Q: What does r2SCAN on r2SCAN+rVV10 geometries give for reacted ZrCl4 (split into Cl3Zr (on Ga and O) and Cl (on Ga)) on bare β-Ga2O3(010) (coverage 0.73 per nm²) (remark: the surface is metastable, as it has a lower form; other products may be lower)?
A: The shift of the vacuum level by the adsorbate (relative to the adsorbate-free surface) is 0.58 eV.

Task: estimate the optB88-vdW//rev-vdW-DF2 result for HCOO(ads) on O-precovered Ru(0001) with an O areal density of 9.8 × 10^14 cm⁻² (in-plane cell area 1.02 nm²) (remark: the same calculation in rev-vdW-DF2 missed its lab check on clean surfaces).
Answer: formation energy (against H2O(g), CH4(g) and H2(g)) 0.76 eV and change in adsorption energy from the clean surface (positive if weaker) 0.22 eV

Q: What does optB88-vdW//rev-vdW-DF2 give for the reaction Co(Me-amd)2* → Co(CH3NC(CH3)NCH2)(Me-amd)* + H* on Co/Si-terminated CoSi(100) precovered with 2.6 N(CH3)2 per nm² (1.56 nm² cell, Me-amd: N,N'-dimethylacetamidinate) (remark: the same calculation in rev-vdW-DF2 missed its lab check on clean surfaces' barriers)?
A: The activation barrier from the adsorbed reactant is 1.24 eV and the energy of the transition state relative to the gas-phase reactant is -1.65 eV.

Task: estimate the LAK on r2SCAN geometries result for an O atom (bonded to 2 Ga and 2 Zn at 1.89 to 2.09 Å) in Ga-Zn-O in the amorphous phase (Ga:Zn at. ratio 1:1) (sample 4, generated by quenching, no defect introduced) (remark: such values missed their lab check; a learned potential made the glass).
Answer: quadrupole coupling C_Q of ¹⁷O -2.49 MHz

Task: estimate the r2SCAN with a full core hole result for an O atom (neighbours Ga at 1.81 Å (which has 4 O), Ga at 1.86 Å (4 O), Zn at 1.97 Å (4 O)) in amorphous oxide with a metal composition of In:Ga:Zn = 1:3:2 (quenched structure 6, no defects, broadening of 1 eV, energy axis shifted so the ZnO peak matches experiment) (remark: such values missed their lab check; a learned potential made the glass).
Answer: onset of the O K-edge absorption (where the cross-section reaches 0.25 Mb) 532.62 eV, centroid of the O K-edge absorption (over 528 to 548 eV) 538.66 eV, peak energy of the O K-edge absorption (1st of 2 peaks) 535.3 eV and peak energy of the O K-edge absorption (2nd of 2 peaks) 537.0 eV

Q: What does LAK on r2SCAN geometries give for a Ga atom (bonded to 4 O at 1.81 to 1.90 Å) in Ga-Zn-O in the amorphous phase (Ga:Zn at. ratio 1:2) (sample 6, generated by quenching, no defect introduced) (remark: such values missed their lab check; a learned potential made the glass)?
A: The quadrupole coupling C_Q of ⁷¹Ga is 16.6 MHz.

Q: What does DFT-HSE06 give for Ag on N's site in free-standing monolayer h-BN (remark: not checked against measurements)?
A: The formation energy when neutral (from fcc Ag and N2 gas) is 8.63 eV.

Q: What does PBEsol on HSE06 geometries give for substitutional F on the O site complexed with substitutional F on the O site (F_{O}–F_{O}) in theta-Al2O3 in C2/m (charge +1, spin 1/2, on the O site with 3 Al at a mean 1.83 Å and the O site with 3 Al at a mean 1.79 Å, about C1 symmetry, nucleus: O with 4 Al at 1.76 to 1.98 Å, 1.76 Å from the atom with the most spin) (remark: this charge is never the stable one)?
A: The isotropic ¹⁷O hyperfine coupling a is -59.5 MHz, the axial ¹⁷O hyperfine coupling b (A∥ = a + 2b) is -6.31 MHz, the quadrupole coupling eQVzz/h of ¹⁷O is -0.65 MHz and the net spin on the atom (in its Voronoi cell) is 0.047 electrons.